According to HISS + transition-state theory with r2SCAN prefactors, interstitial H in amorphous In2O3 (in cells of 150 atoms) (150-atom sample no. 3) (remark: a learned potential made the glass; the activation energy is too high, to judge by measurements on In-Ga-Zn oxides) has a log10 of the defect's diffusivity in cm²/s (charge +1, at 100 °C) of -18.5, a log10 of the defect's diffusivity in cm²/s (charge +1, at 200 °C) of -15.1, a log10 of the defect's diffusivity in cm²/s (charge +1, at 300 °C) of -13.0 and a log10 of the defect's diffusivity in cm²/s (charge +1, at 400 °C) of -11.5.
At the r2SCAN + transition-state theory level, low-density a-InGaZnO4 containing one V_O, ρ = 5.24 g cm⁻³ (168-atom sample no. 6) (remark: a learned potential made the glass; not checked against measurements; corrected for the glass's own relaxation) shows a log10 of the defect's diffusivity in cm²/s (charge +2, at 100 °C) of -23.7.